{"compound": "single F atom inserted into amorphous Ta36Si14N50", "system": "for 50% equilibrium filling of the most stable site under ideal F2 gas, averaged over the simulated samples", "method": "DFT-r2SCAN", "remark": "not checked against measurements; a cell of the glass isn't fully settled; a most stable site has a host atom moved to another place, and a lower one may have been missed; a learned potential made the glass", "log10 of the gas pressure in bar at 25 °C": -130.2, "log10 of the gas pressure in bar at 100 °C": -102.3, "log10 of the gas pressure in bar at 400 °C": -52.9}
{"compound": "amorphous indium gallium zinc oxide with an atomic ratio of In:Ga:Zn = 3:2:1", "system": "In atom (bonded to 6 O at 2.12 to 2.23 Å), defect-free, melt-quenched sample 5", "method": "LAK on r2SCAN geometries", "remark": "such values missed their lab check, which had only other elements; a learned potential made the glass", "¹¹⁵In quadrupolar coupling constant C_Q [MHz]": 128}